DFT results

According to MGGAC, a neutral Hf-on-Zn antisite in Hf4Ir3Zn (I4/mmm) (32-atom cell) has a density of states within about 0.4 eV of the Fermi energy of 0.626 states/eV per atom.